{"formula": "Ag2ZnF5", "sg": "Cmcm", "case": "(001) face, d_slab = 15.9 Å", "xc": "HSE06 hybrid DFT", "calculated band gap [eV]": 0.00}
{"formula": "Hf2Pt9Zn", "sg": "P4/mmm", "case": "Cu incorporated on the Pt sublattice (site 2 of 4), 1 out of 18", "xc": "r2SCAN meta-GGA", "density of states within about 0.4 eV of the Fermi level [states/eV per atom]": 0.413}
{"formula": "ScZn2", "sg": "P-62m", "case": "Ti incorporated on the Sc sublattice, 1 out of 9", "xc": "DFT (PBEsol)", "density of states within about 0.4 eV of the Fermi level [states/eV per atom]": 0.542}
{"formula": "Sc6WSb2", "sg": "P-62m", "case": "(10-10) face, d_slab = 13.1 Å", "xc": "mBEEF", "electron affinity [eV]": 3.12}
{"formula": "Ga5AlP5Sb", "sg": "Pmm2", "xc": "r2SCAN meta-GGA", "lattice constant a [Å]": 3.938, "lattice constant b [Å]": 3.939, "lattice constant c [Å]": 16.72}
{"formula": "Ni5Au4", "sg": "I4/mmm", "xc": "DFT (PBEsol)", "spin polarisation near the Fermi level [%]": -41.78, "largest spin moment on one atom [μB]": 0.391}
{"formula": "Hf5TaW2C8", "sg": "P2/m", "xc": "HSE06 hybrid DFT", "formation energy [eV/atom]": -0.75}
{"formula": "La2Ag4ZnGa3", "sg": "P-4m2", "case": "neutral Zn-on-Ag antisite defect (site 2 of 3), cell size N_atoms = 30", "xc": "DFT-LDA", "density of states within about 0.4 eV of the Fermi level [states/eV per atom]": 0.614}
{"formula": "Ba2OHI", "case": "(100) film, ~12 Å thick, indexed on the ordered crystal's axes, outermost Ba replaced by Ca", "xc": "WC", "electron affinity [eV]": 1.41}
{"formula": "Ca2TiPt3Si4", "sg": "C222", "xc": "r2SCAN meta-GGA", "lattice constant a [Å]": 5.809, "lattice constant b [Å]": 5.814, "lattice constant c [Å]": 10.51}
{"formula": "HfZrS2Se2", "sg": "P3m1", "case": "Br incorporated on the S sublattice (site 3 of 4), 1 out of 12", "xc": "rVV10", "remark": "doubtful: the moment doesn't fit the electron count, so bands are partly filled on this k-mesh", "net spin moment of the cell [μB]": 0.582, "largest spin moment on one atom [μB]": 0.099}
{"formula": "SrCaZnN2", "sg": "I4mm", "xc": "HISS", "volume [Å³/atom]": 17.5}